TASK predicts that an O vacancy near the interface of amorphous SiO2 on β-Ga2O3(010) (2.4 Å into the β-Ga2O3 from interface 1, at a site bonded to 4 Ga) (remark: one site in one model; the same calculation in HSE06 missed its lab check) has a thermodynamic transition level ε(+2/0) relative to the β-Ga2O3 VBM of 2.61 eV.
HSE predicts that a complex of an In-for-Sn substitution and a Sb-for-Sn substitution in rutile SnO2 (space group #136) (lowest-energy configuration for each charge state) (remark: the supercell may bias an open shell's anisotropy; not checked against measurements) has a formation energy shift per percent of tensile biaxial (001) strain, q = +1, at EF = EV of -26 meV/% and a ∂E_form/∂ε for [100] uniaxial loading with free lateral relaxation, tensile strain positive, charge +1, Fermi energy at the VBM of -6 meV/%.
r²SCAN gives rhombohedral Al2O3 (01-11) (space group #167) (corundum-type structure, 11.8 Å slab, relaxed in the 1×1 cell, a corrugated cut whose sides interlock by 0.44 Å, with O outermost on both sides, for the O atom 0.28 Å below the outermost atom) (remark: may depend on the slab's thickness) an outward displacement from the ideal bulk position of 0.23 Å, a magnitude of the lateral shift from the unrelaxed bulk position of 0.45 Å, a Bader effective charge Q of -1.65 e and a minimum O-Al distance of 1.786 Å.
DD-PBE0 on HSE06 geometries predicts that a complex of a Sr-for-Hf substitution and a Ti-for-Hf substitution in monoclinic HfO2 (charge -1, spin 1/2, about C1 symmetry, nucleus: Hf with 7 O at 2.02 to 2.30 Å, 2.13 Å from the atom with the most spin) (remark: this charge is never the stable one) has a spin density integrated over the atom's Voronoi cell of -0.002 electrons.